[r2SCAN+rVV10] amorphous Al2O3 with 7.2 OH per nm², Hf atom (bonded to O and 11 C, and to O of the surface) of intact adsorbed Hf(MeCp)2Me(OMe), coverage 0.45 per nm² (remark: one small patch, and a learned potential made the glass; the surface is metastable, as it has a lower form; a bond of the surface opens): r(Hf-O) = 2.22 angstrom, smallest bonded Hf–C distance = 2.30 angstrom, Hf-C bond length (max) = 2.60 angstrom, Hf(adsorbate)-O(surface) bond distance = 2.22 angstrom, height h above the top non-H atom of the adsorbate-free slab = 1.6 angstrom